Computed values

bare tetragonal SrTiO3(001), TiO2-ended, ordered monolayer of the thiol C4H10S (R-SH → RS* + H*, R = butyl, H* on a surface anion), 4.95 molecules per nm², 3 per cell by r²SCAN+rVV10 on rev-vdW-DF2 geometries (remark: this kind of calculation missed its lab check; such changes were mostly too negative; protons moved, so the layer isn't quite the equation's product) => change in work function on coating (the step in the vacuum level, with no band bending) -0.14 eV
uncoated TiN(100) substrate, ordered monolayer of the sulfonic acid C8H18O3S (R-SO3H → RSO3* + ½ H2, R = octyl), 2-molecule cell, 4.48 molecules/nm² by r²SCAN+rVV10 on rev-vdW-DF2 geometries (remark: this kind of calculation missed its lab check; such changes were mostly too negative) => change in work function on coating 0.91 eV
uncoated AlN(10-10) substrate, ordered monolayer of the amine C10H6F17N (R-NH2 → RNH2*, R = 1H,1H,2H,2H-perfluorodecyl), 1-molecule cell, 2.16 molecules/nm² by BEEF-vdW on rev-vdW-DF2 geometries (remark: this kind of calculation missed its lab check; such changes were mostly too negative; protons moved, so the layer isn't quite the equation's product) => change in work function on coating (the step in the vacuum level, with no band bending) -0.80 eV
pristine (111) facet of Ir, ordered monolayer of the alkyne C6H10 (R-C≡CH → RCC* + ½ H2, R = butyl), 2-molecule cell, 4.49 molecules/nm² by BEEF-vdW on rev-vdW-DF2 geometries (remark: this kind of calculation missed its lab check; such changes were mostly too negative) => change in work function on coating -2.10 eV
hydroxylated α-Al2O3(1-102), with 4.1 terminal OH and 4.1 bridging OH per nm², ordered monolayer of the silanetriol C18H40O3Si (O-H* + R-Si(OH)3 → O-Si(OH)2R* + H2O, R = octadecyl), 4.11 molecules per nm², 1 per cell by rev-vdW-DF2 (remark: this kind of calculation missed its lab check; such changes were mostly too negative; the silanes aren't cross-linked) => change in work function on coating (the step in the vacuum level, with no band bending) -0.14 eV
pristine m-ZrO2(-111), ordered monolayer of the carboxylic acid C12H24O2 (R-COOH → RCOO* + H*, R = undecyl, H* on a surface anion), 2-molecule cell, 4.51 molecules/nm² by optB88-vdW on rev-vdW-DF2 geometries (remark: this kind of calculation missed its lab check; such changes were mostly too negative) => change in work function on coating (the step in the vacuum level, with no band bending) -1.24 eV
pristine (111) facet of Rh, ordered monolayer of the carboxylic acid C5H10O2 (R-COOH → RCOO* + ½ H2, R = butyl), 2-molecule cell, 4.6 molecules/nm² by optB88-vdW on rev-vdW-DF2 geometries (remark: this kind of calculation missed its lab check; such changes were mostly too negative; noisy by about 0.05 eV) => change in work function on coating -1.62 eV
uncoated GaN(10-10) substrate, ordered monolayer of the thiol C12H10S (R-SH → RS* + H*, R = biphenyl-4-yl, H* on a surface anion), 2-molecule cell, 4.06 molecules/nm² by r²SCAN+rVV10 on rev-vdW-DF2 geometries (remark: this kind of calculation missed its lab check; such changes were mostly too negative) => change in work function on coating (the step in the vacuum level, with no band bending) -0.62 eV
pristine (110) facet of Ta, ordered monolayer of the phosphonic acid C6H7O3P (R-PO(OH)2 → RPO3* + H2, R = phenyl), 2-molecule cell, 5.21 molecules/nm² by optB88-vdW on rev-vdW-DF2 geometries (remark: this kind of calculation missed its lab check; such changes were mostly too negative; noisy by about 0.05 eV) => change in work function on coating -2.89 eV
uncoated MgO(100) substrate, ordered monolayer of the phosphonic acid C12H27O3P (R-PO(OH)2 → RPO3H* + H*, R = dodecyl, H* on a surface anion), 2-molecule cell, 3.25 molecules/nm² by rev-vdW-DF2 (remark: this kind of calculation missed its lab check; such changes were mostly too negative) => change in work function on coating (the step in the vacuum level, with no band bending) 1.05 eV
uncoated rutile-phase TiO2(110), ordered monolayer of the carboxylic acid C7H5F9O2 (R-COOH → RCOO* + H*, R = 1H,1H,2H,2H-perfluorohexyl, H* on a surface anion), 2-molecule cell, 2.09 molecules/nm² by BEEF-vdW on rev-vdW-DF2 geometries (remark: this kind of calculation missed its lab check; sensitive to the slab's thickness; such changes were mostly too negative) => change in work function on coating (the step in the vacuum level, with no band bending) -0.78 eV
pristine (111) facet of Al, ordered monolayer of the alkyne C6H10 (R-C≡CH → RCC* + ½ H2, R = butyl), 1-molecule cell, 4.84 molecules/nm² by r²SCAN+rVV10 on rev-vdW-DF2 geometries (remark: this kind of calculation missed its lab check; such changes were mostly too negative; a thicker slab binds a little more weakly) => change in work function on coating -1.52 eV
uncoated wurtzite-phase ZnO (10-10), ordered monolayer of the phosphonic acid C11H25O4P (R-PO(OH)2 → RPO3H* + H*, R = 11-hydroxyundecyl, H* on a surface anion), 2-molecule cell, 2.39 molecules/nm² by optB88-vdW on rev-vdW-DF2 geometries (remark: this kind of calculation missed its lab check; such changes were mostly too negative; protons moved, so the layer isn't quite the equation's product) => change in work function on coating (the step in the vacuum level, with no band bending) 0.26 eV
bare ZrN(100), ordered monolayer of the amine C12H27N (R-NH2 → RNH2*, R = dodecyl), 3.18 molecules per nm², 1 per cell by BEEF-vdW on rev-vdW-DF2 geometries (remark: this kind of calculation missed its lab check; such changes were mostly too negative; its size may be too small, as electrons can leak through the layer) => change in work function on coating -0.77 eV
uncoated NiAl(110) substrate, ordered monolayer of the phosphonic acid C10H6F17O3P (R-PO(OH)2 → RPO3H* + ½ H2, R = 1H,1H,2H,2H-perfluorodecyl), 2-molecule cell, 3.46 molecules/nm² by rev-vdW-DF2 (remark: this kind of calculation missed its lab check; such changes were mostly too negative) => change in work function on coating -0.42 eV
bare TiC(100), ordered monolayer of the carboxylic acid C9H18O2 (R-COOH → RCOO* + ½ H2, R = octyl), 5.36 molecules per nm², 1 per cell by rev-vdW-DF2 (remark: this kind of calculation missed its lab check; such changes were mostly too negative) => change in work function on coating -0.38 eV